Formula & Symmetry & Case & Functional & DOS near E_F (about ±0.2 eV) [states/eV per atom] \\
\hline
WMo2 & Fmmm & (100) surface, 6.3 Å film & WC & 1.186 \\